First-principles data

At the DFT-r2SCAN level, orthorhombic La<sub>2</sub>NiGaSi<sub>2</sub> (Imm2) shows a La 5d orbital occupancy per atom of 2.2, a DOS-weighted average of E − E<sub>F</sub> over occupied La 5d states of -2.26 eV, a La 4f orbital occupancy per atom of 0.2, a DOS-weighted average of E − E<sub>F</sub> over occupied La 4f states of -1.51 eV, a Ni 3d orbital occupancy per atom of 8.9 and a DOS-weighted average of E − E<sub>F</sub> over occupied Ni 3d states of -1.77 eV.